{"compound": "LaCeSb2Te2", "space_group": "#99", "system": "neutral vacant Te site (VTe) (next to 4 Ce and 1 La), 24-atom cell, from the pure elements", "method": "DFT-PBEsol", "defect formation enthalpy ΔHf [eV]": 3.1}
{"compound": "TiP-type HfP", "space_group": "P63/mmc", "system": "neutral P-on-Hf antisite, 32-atom cell, Hf-rich", "method": "DFT-PBEsol", "defect formation enthalpy ΔHf [eV]": 6.5}
{"compound": "ordered Si0.5Ge2.5N4", "space_group": "#9", "system": "neutral vacant Ge site (VGe) (site 3 of 5), 28-atom cell, from the pure elements", "method": "DFT-r2SCAN", "remark": "doubtful: it includes the strain energy of another functional's geometry", "defect formation enthalpy ΔHf [eV]": 9.2}
{"compound": "Ni5Ti", "space_group": "#216", "system": "neutral vacant Ni site (VNi) (6-fold site), 24-atom cell, Ni-rich", "method": "DFT (LDA)", "defect formation enthalpy ΔHf [eV]": 1.5}
{"compound": "ordered CuIn0.75Ga0.25O2", "space_group": "#164", "system": "neutral vacant In site (VIn) (site 2 of 2), 48-atom cell, from the pure elements", "method": "WC", "remark": "doubtful: it includes the strain energy of another functional's geometry", "defect formation enthalpy ΔHf [eV]": 6.5}
{"compound": "GeSi2N4", "space_group": "#74", "system": "neutral vacant N site (VN) (next to 1 Ge and 3 Si), 28-atom cell, from the pure elements", "method": "DFT-PBEsol", "defect formation enthalpy ΔHf [eV]": 4.4}
{"compound": "PbSiC2", "space_group": "#160", "system": "neutral Si-on-Pb antisite (SiPb), under -1% of biaxial strain in the (0001) plane (on the ordered crystal's own axes), 28-atom cell, from the pure elements", "method": "PBE+D3(BJ)", "remark": "doubtful: it includes the strain energy of another functional's geometry", "defect formation enthalpy ΔHf [eV]": -4.3}
{"compound": "Mg5ZnO6", "space_group": "P31m", "system": "neutral Mg vacancy (site 2 of 2), 36-atom cell, from the pure elements", "method": "DFT-PBE", "remark": "doubtful: it includes the strain energy of another functional's geometry", "defect formation enthalpy ΔHf [eV]": 8.3}
{"compound": "SnGe3Si2N8", "space_group": "Pm", "system": "neutral N vacancy (site 2 of 8), 28-atom cell, from the pure elements", "method": "DFT-PBE", "remark": "doubtful: it includes the strain energy of another functional's geometry", "defect formation enthalpy ΔHf [eV]": 1.5}
{"compound": "GeSi2O6", "space_group": "C2", "system": "neutral O vacancy (site 3 of 3), 36-atom cell, from the pure elements", "method": "DFT-PBE", "remark": "doubtful: it includes the strain energy of another functional's geometry", "defect formation enthalpy ΔHf [eV]": 5.2}
{"compound": "Zr2TiN3", "space_group": "#164", "system": "neutral vacant N site (VN) (next to 6 Zr), 24-atom cell, from the pure elements", "method": "MACE-MPA-0 (machine-learned potential)", "defect formation enthalpy ΔHf [eV]": 3.1}
{"compound": "GePb2", "space_group": "#119", "system": "neutral Ge-on-Pb antisite (GePb) (next to 2 Ge and 2 Pb), 30-atom cell, Pb-rich", "method": "DFT-PBEsol", "remark": "doubtful: it includes the strain energy of another functional's geometry", "defect formation enthalpy ΔHf [eV]": -0.9}